DFT results

HSE predicts that a vacancy on O's site in monoclinic Ga2O3 (threefold (two tetrahedral Ga neighbors) O site, neutral) (remark: a lower structure may have been missed; this charge state may not be the stable one) has a distance from the vacant site to Ga (the 2 nearest Ga) of 1.61 Å and a distance from the vacant site to Ga (the 3rd nearest Ga) of 2.09 Å. HSE gives a vacancy on O's site in ZnInGaO4 (space group R3m) (ordered model, (3 Ga + 1 Zn)-coordinated O site, charge +2) (remark: its small supercell probably lowers the symmetry; a lower structure may have been missed; this charge state may not be the stable one) a distance from the vacant site to Ga (the 3 nearest Ga) of 2.16 Å, a distance from the vacant site to O (the nearest O) of 2.55 Å, a distance from the vacant site to O (the 2nd to 4th nearest O) of 2.57 Å, a distance from the vacant site to O (the 5th nearest O) of 2.58 Å, a distance from the vacant site to Zn (the nearest Zn) of 2.59 Å and a distance from the vacant site to O (the 6th nearest O) of 2.61 Å. r²SCAN predicts that a vacancy on N's site in GaN (charge state +1) (remark: a lower structure may have been missed; this charge state may not be the stable one) has a distance from the vacant site to Ga (the 3 nearest Ga) of 1.96 Å and a distance from the vacant site to Ga (the 4th nearest Ga) of 2.00 Å.